DFT results

W3CrO12 in I4mm by DFT (r2SCAN) -> ΔEf -2.02 eV atom⁻¹
ordered Sn₀.₅Ge₀.₅O₂ in Cmmm by DFT-LDA -> ΔEf -1.88 eV atom⁻¹
ordered NbVRuAl₀.₇₅Ga₀.₂₅ in P4̄3m by optB88-vdW (remark: doubtful: it includes the strain energy of another functional's geometry) -> ΔEf -0.33 eV atom⁻¹
Ba1 N3 W1 in C2/m by DFT (PBEsol) -> ΔEf -0.76 eV atom⁻¹
Co2 Pd3 Ru1 Si3 in Amm2 by BEEF-vdW (remark: doubtful) -> ΔEf -0.42 eV atom⁻¹
Ti6Fe5Al in Immm by DFT (r2SCAN) (remark: doubtful: it includes the strain energy of another functional's geometry) -> ΔEf -0.22 eV atom⁻¹
Rh1 W1 in Amm2 by DFT-LDA (remark: doubtful: it includes the strain energy of another functional's geometry) -> ΔEf -0.08 eV atom⁻¹
In1 Sn1 Te2 in P4/mmm by SevenNet-0 (machine-learned potential) -> ΔEf -0.32 eV atom⁻¹
F1 La1 Nb2 Ni1 O7 in P4/mmm by MS-PBEl (remark: doubtful: it includes the strain energy of another functional's geometry) -> ΔEf -2.50 eV atom⁻¹
Ag2 Ga1 Mn1 Se4 in Aem2 by DFT (PBEsol) -> ΔEf -0.27 eV atom⁻¹
Ba1 P1 Ru2 Si1 in I4mm by DFT (PBEsol) -> ΔEf -0.81 eV atom⁻¹
ordered Cd₀.₂Hg₀.₈S in I4̄ by DFT (r2SCAN) -> ΔEf -0.31 eV atom⁻¹
B6 Nb1 Ta2 in R3̄m by WC (remark: doubtful: it includes the strain energy of another functional's geometry) -> ΔEf -0.77 eV atom⁻¹
Al1 Bi1 Te1 in Pnma by DFT (PBEsol) -> ΔEf -0.20 eV atom⁻¹
Mg2 Pb1 S3 in P3m1 by DFT-LDA (remark: doubtful: it includes the strain energy of another functional's geometry) -> ΔEf -1.08 eV atom⁻¹
Al8As3Sb5 in R3m, R3m order with 12% unlike pairs by DFT (PBEsol) -> ΔEf -0.20 eV atom⁻¹
In3AlN2As2 in Pmm2 by hybrid DFT (HSE06) (remark: doubtful: it includes the strain energy of another functional's geometry) -> ΔEf -0.10 eV atom⁻¹
C1 Cl3 F3 Sn1 in C2/m by PET-MAD-S 1.6+D3(BJ) (machine-learned potential) -> ΔEf -1.38 eV atom⁻¹
Ca1 Y3 Zn8 in R3m by DFT (r2SCAN) -> ΔEf -0.36 eV atom⁻¹
ScB2YN4 in Pmm2 by RPA@r2SCAN -> ΔEf -0.51 eV atom⁻¹
Cu1 Nb5 in P4/mmm by RPA@r2SCAN -> ΔEf 0.04 eV atom⁻¹
ordered Ba₂.₅Sr₀.₅LaSn₄ in I4/mmm by r2SCAN+SOC (remark: doubtful: it includes the strain energy of another functional's geometry) -> ΔEf -0.72 eV atom⁻¹
Cl6 Cr1 Na3 in P3̄1c by r2SCAN+rVV10 (remark: doubtful: it includes the strain energy of another functional's geometry) -> ΔEf -1.91 eV atom⁻¹; vs observed: formation enthalpy = -415.7 kcal/mol
I5 Rb1 Zn2 in C2 by SOGGA -> ΔEf -0.95 eV atom⁻¹
Co1 La1 Pd1 Sb2 in P4/nmm by SCAN (remark: doubtful: it includes the strain energy of another functional's geometry) -> ΔEf -0.83 eV atom⁻¹
Cr1 Ir2 Mo1 in P2/m by DFT (r2SCAN) (remark: doubtful: it includes the strain energy of another functional's geometry) -> ΔEf -0.17 eV atom⁻¹
Ga4 La3 Pd4 in Immm by DFT (r2SCAN) -> ΔEf -0.87 eV atom⁻¹
Ge1 Pt3 Si2 Ti3 in Imm2 by SevenNet-0 (machine-learned potential) -> ΔEf -0.95 eV atom⁻¹
Ga2Al4As3Sb3 in P3m1 by hybrid DFT (HSE06) -> ΔEf -0.37 eV atom⁻¹
BeAg2SiTe3S in P1 by hybrid DFT (HSE06) -> ΔEf -0.33 eV atom⁻¹
C4 Hf2 Ta1 W1 in C2/m by DFT (PBEsol) -> ΔEf -0.71 eV atom⁻¹
Ba1 Cd1 Sr2 Te4 in P2/m by DFT (r2SCAN) -> ΔEf -1.56 eV atom⁻¹